{"compound": "Hf4Sn2SiGeO16", "space_group": "P-4m2", "method": "GGA-PBEsol", "E_form [eV per atom]": -2.64}
{"compound": "NiAgCu2", "space_group": "No. 123", "method": "LDA", "E_form [eV per atom]": 0.16}
{"compound": "ordered AlP0.5As0.5", "space_group": "No. 160", "method": "LDA", "E_form [eV per atom]": -0.56}
{"compound": "SrAu2As2", "space_group": "No. 129", "method": "WC", "remark": "doubtful: it includes the strain energy of another functional's geometry", "E_form [eV per atom]": -0.52}
{"compound": "IrCo3Si4", "space_group": "R3", "method": "LDA", "remark": "doubtful: it includes the strain energy of another functional's geometry", "E_form [eV per atom]": -0.73}
{"compound": "Ru4GeSn", "space_group": "P-6", "method": "GGA-PBE", "E_form [eV per atom]": 0.24}
{"compound": "Lu3TaO7", "space_group": "C2221", "method": "GGA-PBEsol", "E_form [eV per atom]": -3.45}
{"compound": "NbMo3N4", "space_group": "No. 12", "method": "GGA-PBE", "E_form [eV per atom]": -0.54}
{"compound": "Ga4Sb3As", "space_group": "P3m1", "method": "PBE+D2", "remark": "doubtful: it includes the strain energy of another functional's geometry", "E_form [eV per atom]": -0.11}
{"compound": "Co4Pd3Ni", "space_group": "No. 38", "method": "WC", "remark": "doubtful: it includes the strain energy of another functional's geometry", "E_form [eV per atom]": 0.08}
{"compound": "Cd3SSe2", "space_group": "I4/mmm", "method": "GGA-PBEsol", "E_form [eV per atom]": -0.48}
{"compound": "Ga5AlP6", "space_group": "Cm", "method": "PET-OMat-S (machine-learned potential)", "E_form [eV per atom]": -0.45}